Calculated properties

HSEsol run on SrMg5In2 (Immm), (010) surface, 4.3 Å film (remark: doubtful) finished: electronic DOS in a window of about ±0.2 eV centered on the Fermi energy = 0.507 states/eV per atom